Computed values

Within r²SCAN+U shifted to the HSE06 gap, AlCrWO<sub>6</sub> (P-31c, No. 163) is found to have a refractive index at 589 nm (across c) of 2.37 and a refractive index at 589 nm (along c) of 2.34.